At the transition-state theory on rev-vdW-DF2//r²SCAN+rVV10 level, RuO4 adsorbed on a full inhibitor layer of HCOOH (bound by HCOOH → CHO2* + ½ H2; 7.6 per nm²) on bare ruthenium(0001) (1.57 nm² cell, gas at 10 Pa) (remark: not checked against measurements; with estimated vibrations) shows a log10 of the equilibrium fractional coverage by the intact molecule, ignoring reactions (250 °C) of -3.0.